Simulation summary

TiCr2 on germanium(001) was studied in r2SCAN meta-GGA, where its interface energy equals 0.45 J/m².
amorphous zirconia covered by Ru3Zr was studied in r2SCAN with HSE06 band edges (remark: a learned potential made the glass; doubtful), where its hole barrier equals 3.731 eV.
Cmcm Hf3AlN(021) on P21/m TiS3(001) was studied in r2SCAN+rVV10, where its shortest distance across equals 2.35 Å and its interface dipole equals -0.60 eV.
a film of silver gallium selenide (101) on silicon diselenide (010) was studied in r2SCAN+rVV10 with HSE06 band edges, where its valence offset (film less substrate) equals 1.09 eV and its conduction offset (film less substrate) equals -0.18 eV.
Within r2SCAN+rVV10, Fm-3m Au(100) on Fm-3m TaC(100) is found to have a work of separation of 1.87 J/m², a shortest distance across of 2.29 Å and a contact potential of 1.49 eV.
a film of GST124(0001) on iridium trifluoride (01-12) was studied in r2SCAN+rVV10 with HSE06 band edges, where its valence offset (film less substrate) equals 1.09 eV.
AlInP2(112) [zincblende (110)] covered by niobium gallium carbide (0001) was studied in r2SCAN+rVV10 (remark: this method failed a lab check: work of separation), where its work of separation equals 3.11 J/m².
VCoSi on AlGaAs2(001) was studied in r2SCAN with HSE06 band edges (remark: this method failed its lab check), where its electron barrier equals 0.92 eV and its hole barrier equals 0.82 eV.
aluminum arsenide (110) covered by copper aluminum diselenide (110) was studied in r2SCAN+rVV10, where its work of separation equals 1.51 J/m², its shortest distance across equals 2.34 Å and its interface dipole equals 0.10 eV.
Within r2SCAN+rVV10 with HSE06 band edges, a film of AlInAs2(100) [zincblende (110)] on zinc tin phosphide (110) (remark: not checked against measurements) is found to have a valence offset (film less substrate) of 0.25 eV and a conduction offset (film less substrate) of -0.06 eV.
AlInN2(010) [wurtzite (10-10)] covered by platinum(111) was studied in r2SCAN+rVV10, where its shortest distance across equals 2.10 Å and its interface dipole equals 1.25 eV.
Within r2SCAN+rVV10, platinum disulfide (0001) covered by LiPd(0001) is found to have a shortest distance across of 2.18 Å and an interface dipole of -1.49 eV.
Within dielectric-dependent PBE0, amorphous Ge0.6Hf0.4O1.22N0.52 on 4H-SiC (remark: a learned potential made the glass) is found to have a computed insulator gap of 4.737 eV.
InAs1−xPx (x = 0.5625)/InxGa1−xAs (x = 0.625) on a (001) InP substrate was studied in HSE06 + spin-orbit coupling, where its electron barrier from the first layer into the second equals -0.171 eV, its hole barrier from the first layer into the second equals -0.190 eV, its computed first layer's gap equals 0.896 eV and its computed second layer's gap equals 0.536 eV.
Within r2SCAN+rVV10, Fm-3m ErSb(100) on Pnma Mg2SiO4(100) is found to have a shortest distance across of 2.28 Å and an interface dipole of 1.75 eV.
TaNi2Ga on zinc telluride (001) was studied in r2SCAN with HSE06 band edges (remark: this method failed its lab check), where its electron barrier equals 1.44 eV and its hole barrier equals 0.52 eV.
Within r2SCAN with hybrid band edges, the amorphous Si0.8Ga0.2O1.9/gallium nitride interface (remark: a learned potential made the glass) is found to have a hole barrier of 2.224 eV.
palladium(001) on top of lanthanum oxide (0001) (A-type sesquioxide structure) was studied in r2SCAN+rVV10, where its spacing equals 1.92 Å.
Within r2SCAN meta-GGA, Ga substituting for Si at the Si(111)/SiO2 interface (abrupt model) (1.95×10¹⁴ atoms/cm²) (remark: a nearly equal site gives another shift; energies inside the insulator are largely the cost of charging the slab; an idealized interface; this method failed its lab check) is found to have an energy relative to the main interface site (in place of Si, in the interior of Si) of 0.22 eV, an energy relative to the main interface site (in place of Si, in the sixth atomic layer of Si) of 0.17 eV, an energy relative to the main interface site (in place of Si, in the third atomic layer of Si) of 0.00 eV, an energy relative to the main interface site (in place of Si, in the second atomic layer of Si) of 0.07 eV, an energy relative to the main interface site (in place of Si, in the first atomic layer of Si) of 0.49 eV and an energy relative to the main interface site (in place of Si, in the interior of SiO2) of 5.01 eV.
amorphous hafnium oxide covered by Os3Ir was studied in r2SCAN with HSE06 band edges (remark: a learned potential made the glass; doubtful), where its hole barrier equals 3.421 eV.
LaCu2 on silicon(110) was studied in r2SCAN with HSE06 band edges (remark: this method failed its lab check), where its electron barrier equals 0.47 eV and its hole barrier equals 0.65 eV.
Within r2SCAN+rVV10 with HSE06 band edges, a film of NdSF(001) on iron monosilicide (100) (remark: 4f levels left out) is found to have a valence offset (film less substrate) of -1.34 eV and a conduction offset (film less substrate) of -0.74 eV.
Within a dielectric-dependent hybrid + spin-orbit coupling, BaxSr1−xTiO3 (x = 0.5)/Ba0.5Ca0.5Hf0.75Ge0.25O3 on a (001) SrHf0.25Ti0.75O3 substrate (remark: this method failed a lab check: barrier for electrons) is found to have an electron barrier from the first layer into the second of 2.341 eV.
rhenium(0001) on top of niobium pentoxide (110) (B-type pentoxide structure) was studied in r2SCAN+rVV10 with HSE06 band edges, where its electron barrier equals 0.69 eV.
a bilayer with MoSeTe on top of PtSTe was studied in r2SCAN+rVV10, where its binding energy equals 15.69 meV/Å², its spacing equals 3.932 Å and its interface dipole equals -0.079 eV.
Within r2SCAN meta-GGA, zirconium on β-Ga2O3(001) is found to have an interface energy of -4.98 J/m².
Within r2SCAN+rVV10, rhodium(111) on top of silicon nitride (10−10) (β-silicon nitride structure) is found to have a spacing of 1.87 Å.
Within r2SCAN+rVV10 with HSE06 band edges, a film of copper cadmium tin sulfide (001) on magnesium germanium phosphide (001) is found to have a valence offset (film less substrate) of -0.01 eV and a conduction offset (film less substrate) of -1.03 eV.
magnesium metavanadate (001) covered by iridium oxide (101) was studied in r2SCAN+rVV10, where its shortest distance across equals 1.91 Å and its interface dipole equals 0.78 eV.
Ge/Si0.96875Ge0.03125 on Si0.25Ge0.75(110) was studied in HSE06 + spin-orbit coupling, where its electron barrier from the first layer into the second equals -0.412 eV, its hole barrier from the first layer into the second equals 0.664 eV, its computed first layer's gap equals 0.646 eV and its computed second layer's gap equals 0.897 eV.
Within r2SCAN meta-GGA, Sb substituting for Si at the Si(001)/SiO2 interface (graded model) (1.69×10¹⁴ atoms/cm²) (remark: a nearly equal site gives another shift; includes band bending; an idealized interface; this method failed its lab check) is found to have a potential step from the dopant (rise of SiO2's bands against Si's) of -0.55 eV.
Pm-3m Sr3BiN(110) on Fm-3m CaF2(110) was studied in r2SCAN+rVV10 with HSE06 band edges, where its valence offset (film less substrate) equals 6.82 eV and its conduction offset (film less substrate) equals -1.95 eV.